Calculated properties

crystal	symmetry	system	theory	remark	result
Co2Cr	P2_1/m, No. 11	-	r2SCAN meta-GGA	doubtful: a missing or small moment may come from starting with too little spin, or none	density of states within about 0.4 eV of the Fermi level 1.114 states/eV per atom
La2AgSi3	Fmmm	neutral La vacancy (next to 2 Ag and 10 Si), 24-atom cell	r²SCAN+SOC	-	density of states within about 0.4 eV of the Fermi level 0.423 states/eV per atom
Ni4PtCo2Fe	P4mm, No. 99	neutral platinum-on-nickel antisite (Pt_Ni) (next to 4 Co, 4 Ni and 4 Pt), 32 atoms per supercell	r2SCAN meta-GGA	-	density of states within about 0.4 eV of the Fermi level 0.818 states/eV per atom; spin polarisation near the Fermi level -61.72 %; net spin moment of the cell 38.3 μB; largest spin moment on one atom 2.990 μB
InTa3	Pm-3n, No. 223	neutral tantalum-on-indium antisite (Ta_In), 32 atoms per supercell	HSE06 hybrid DFT	-	density of states within about 0.4 eV of the Fermi level 0.901 states/eV per atom
InLa2Si2	P4/mbm, No. 127	neutral lanthanum-on-indium antisite (La_In), 30 atoms per supercell	AM05	-	density of states within about 0.4 eV of the Fermi level 0.523 states/eV per atom
ordered FeSi0.25Ge0.75	Im-3m, No. 229	-	DFT (PBEsol)	-	density of states within about 0.4 eV of the Fermi level 0.591 states/eV per atom; shear modulus (Hill average) 69.98 GPa; Young's modulus (Hill average) 190.0 GPa; highest zone-centre vibration of the computed cell 324.3 cm⁻¹; energy of mixing from FeSi and FeGe in the Pm-3m structure 25.24 meV/atom; Poisson's ratio (Hill average) 0.357
Al3W2Ge	Amm2, No. 38	-	r²SCAN+SOC	-	density of states within about 0.4 eV of the Fermi level 0.597 states/eV per atom
AlGa2P2As	Fmmm, No. 69	-	DFT-LDA	-	density of states within about 0.4 eV of the Fermi level 0.441 states/eV per atom
ordered Hf0.5Ti1.5C	P-3m1, No. 164	neutral carbon vacancy (V_C) (next to 6 Ti), 36 atoms per supercell	r²SCAN+SOC	-	density of states within about 0.4 eV of the Fermi level 0.784 states/eV per atom
CsCl-type iron monoaluminide	-	niobium replacing aluminum (Nb_Al), site fraction 1/16	mBEEF	doubtful: the cells may be in different spin or electronic states, so their differences needn't come from the stated change	density of states within about 0.4 eV of the Fermi level 0.510 states/eV per atom; spin polarisation near the Fermi level -58.44 %; net spin moment of the cell 10.79 μB; largest spin moment on one atom 1.518 μB
hexagonal niobium diboride	-	neutral hydrogen interstitial (H_i), 24 atoms per supercell	SCAN	-	density of states within about 0.4 eV of the Fermi level 0.311 states/eV per atom
PdTi5	Cmmm, No. 65	tungsten replacing titanium (W_Ti) (site 3 of 3), W doping level: 5%	DFT-LDA	-	density of states within about 0.4 eV of the Fermi level 1.387 states/eV per atom
Bi2AuZr6	P31m, No. 157	neutral hydrogen interstitial (H_i), 27 atoms per supercell	BLYP	-	density of states within about 0.4 eV of the Fermi level 0.750 states/eV per atom
ZnCuIrY3Mg3	P3, No. 143	neutral oxygen interstitial (O_i), 27 atoms per supercell	HSE06 hybrid DFT	-	density of states within about 0.4 eV of the Fermi level 0.592 states/eV per atom
Zr4Ru7Si6	Im-3m	Ti substituting for Zr, 1 in 8	r2SCAN meta-GGA	-	density of states within about 0.4 eV of the Fermi level 0.601 states/eV per atom
SnPt9Zr2	P4/mmm, No. 123	-	HSE06 hybrid DFT	-	density of states within about 0.4 eV of the Fermi level 0.170 states/eV per atom
Ir2Nb2Mg	P4/mbm, No. 127	hafnium replacing niobium (Hf_Nb), site fraction 1/12	DFT (PBEsol)	-	density of states within about 0.4 eV of the Fermi level 0.640 states/eV per atom
AlCuMg14	P-6m2, No. 187	neutral copper interstitial (Cu_i), 48 atoms per supercell	DFT (PBEsol)	doubtful	density of states within about 0.4 eV of the Fermi level 0.354 states/eV per atom
TiAl3 (titanium trialuminide)	I4/mmm, No. 139	scandium replacing aluminum (Sc_Al) (site 2 of 5), Sc doping level: 8.33%	r²SCAN+D3(BJ)	-	density of states within about 0.4 eV of the Fermi level 0.485 states/eV per atom
Ni2LaAsN	Cmcm, No. 63	-	r2SCAN meta-GGA	-	density of states within about 0.4 eV of the Fermi level 0.653 states/eV per atom
PdPtGe2	Pmn2_1, No. 31	-	DFT (PBEsol)	-	density of states within about 0.4 eV of the Fermi level 0.279 states/eV per atom; shear modulus (Hill average) 60.30 GPa; Young's modulus (Hill average) 160.2 GPa; highest zone-centre vibration of the computed cell 248.4 cm⁻¹; Poisson's ratio (Hill average) 0.328; longitudinal speed of sound in a polycrystal 4.509 km/s
Zn3Pd2Ti	P4mm, No. 99	neutral zinc-on-palladium antisite (Zn_Pd) (next to 4 Pd, 4 Ti and 6 Zn), 24 atoms per supercell	r2SCAN meta-GGA	-	density of states within about 0.4 eV of the Fermi level 0.460 states/eV per atom; spin polarisation near the Fermi level 8.83 %; net spin moment of the cell 3.072 μB; largest spin moment on one atom 0.620 μB
TiHf4C2N3	Immm, No. 71	phosphorus replacing carbon (P_C), site fraction 1/6	SOGGA	-	density of states within about 0.4 eV of the Fermi level 0.329 states/eV per atom
BiNi2Y5	Fmmm, No. 69	neutral bismuth vacancy (V_Bi), 32 atoms per supercell	DFT (PBEsol)	-	density of states within about 0.4 eV of the Fermi level 1.063 states/eV per atom
Mg14CuBi	P-6m2	-	HSE12	-	density of states within about 0.4 eV of the Fermi level 0.344 states/eV per atom
WV2O5N	Pc	far pair	BLYP+U	-	density of states within about 0.4 eV of the Fermi level 0.096 states/eV per atom; spin polarisation near the Fermi level 98.86 %; net spin moment of the cell 6 μB; largest spin moment on one atom 1.714 μB
Pd3Tl2S2	R-3m	Ge substituting for Tl (8-fold site), 1 in 8	optB88-vdW	-	density of states within about 0.4 eV of the Fermi level 0.531 states/eV per atom
Cu4Ag2O7F	P1, No. 1	pair in the close arrangement	r2SCAN meta-GGA	-	density of states within about 0.4 eV of the Fermi level 0.427 states/eV per atom; interaction energy of the pair (negative for attraction) -0.121 eV
Co4MnY	F-43m, No. 216	neutral yttrium vacancy (V_Y), 24 atoms per supercell	optPBE-vdW	-	density of states within about 0.4 eV of the Fermi level 1.127 states/eV per atom; spin polarisation near the Fermi level -58.00 %; largest spin moment on one atom 3.674 μB
WRuGe2	Fm-3m	neutral W-on-Ru antisite, 32-atom cell	HSE06 hybrid DFT	-	density of states within about 0.4 eV of the Fermi level 0.643 states/eV per atom
Sc2N	R-3m	-	DFT (PBEsol)	-	density of states within about 0.4 eV of the Fermi level 0.805 states/eV per atom
Mo2C (molybdenum hemicarbide)	P-31m, No. 162	boron replacing carbon (B_C) (site 1 of 2), site fraction 1/9	BEEF-vdW	-	density of states within about 0.4 eV of the Fermi level 0.645 states/eV per atom